## S8 W5 (C2/m, #12)
LDA results
N(E) within ~0.4 eV of E<sub>F</sub>: 0.520 states/eV per atom